1. Ga5O7(OH) (P63mc): r2SCAN shortest O–H distance 0.98 Å, shortest Ga–O distance 1.88 Å
2. RbAs₄O₆I (P6/mmm, no. 191): HSE06 calculated electronic band gap 3.63 eV
3. TiTaB2 (Amm2): r2SCAN wavelength at the reflectance minimum 450 nm, reflectivity at the dip 42 %
4. palladium vanadium sulfide PdV₂S₅ (C2/m, no. 12): r2SCAN C46 -1.1 GPa
5. cesium copper telluride CsCuTe (C2/m, no. 12): r2SCAN+rVV10 formation energy per atom -0.74 eV per atom
6. LaNi₂Ga₅ intermetallic (Immm, no. 71): r2SCAN unscreened Drude ħω_p 5.00 eV, lowest unscreened intraband plasma energy over electric-field directions 4.32 eV, energy of the lowest-lying plasmon 13.94 eV, localized surface plasmon resonance quality factor −ε_1/ε_2 at 633 nm 0.10, opaque-surface solar absorptance α_sol 41 %, T_lum (film thickness 10 nm) 23 %
7. potassium lithium uranium selenide KLiUSe₃ (Cmcm, no. 63): r2SCAN+rVV10 average volume per atom 26.8 Å³/atom
8. nickel cobalt telluride Ni₃CoTe₈ (C2/m, no. 12): r2SCAN+rVV10 plasma energy 3.58 eV, rms Fermi velocity ⟨v_F²⟩^(1/2) 5.06 ×10⁵ m/s, figure of merit ρ_0λ 21.6 ×10⁻¹⁶ Ω m², minimum unscreened plasma frequency 3.11 eV, ω_p,max 3.96 eV, ρ × λ (best axis) 19.1 ×10⁻¹⁶ Ω m²
9. Fe₂Ni₈Sn intermetallic (C2/m, no. 12): r2SCAN average volume per atom 11.6 Å³/atom
10. YNi₆Ga₄ intermetallic (P6̄m2, no. 187): r2SCAN n(Ga 4p) per atom summed over filled states 2.5, occupied Ga 4p band centre relative to E_F -3.59 eV
11. FrLa(CO3)2 (C2/c): r2SCAN formation energy per atom -2.29 eV per atom
12. radium technetium oxide Ra₃TcO₆ (C2/m, no. 12): r2SCAN average partial charge on radium by Bader partitioning 1.61 e, average partial charge on technetium by Bader partitioning 2.55 e, average partial charge on oxygen by Bader partitioning -1.23 e